PBEsol, from the Fermi surface gives CaFe2AsN (Cmcm, #63) a mean plasma frequency of 3.02 eV.
r2SCAN, from the Fermi surface gives La2AlGe2 (Amm2, #38) a mean plasma frequency of 2.29 eV.